Calculated properties

cubic Ra<sub>2</sub>AcSbO<sub>6</sub> (space group Fm-3m)
functional: DFT-r2SCAN
magnetic moment per atom: 0.00 μB per atom

monoclinic CaFe<sub>5</sub>As<sub>3</sub> (space group P2<sub>1</sub>/m)
functional: DFT-r2SCAN
magnetic moment per atom: 0.40 μB per atom